Calculated properties

Compound & Theory & Remark & Static dielectric constant \\
\hline
38In$_{2}$O$_{3}$·17.1Ga$_{2}$O$_{3}$·34.1ZnO·10.9SnO$_{2}$ glass & r²SCAN & a learned potential made the glass & 13.994 \\